DFT results

Formula & Symmetry & System & Functional & Remark & Result \\
\hline
ScIrAu2 & P4/mmm & La substituting for Sc, 1 in 8 & HSE06 & - & density of states N(E) averaged over approximately E$_{F}$ ± 0.4 eV 0.141 states/eV per atom \\
Nb$_{2}$Ni$_{2}$GeSi & Pmc2$_{1}$ & (110) surface plane, thickness t = 9.8 Å & LDA & doubtful: it includes the strain energy of another functional's geometry & surface formation energy 2.87 J/m² \\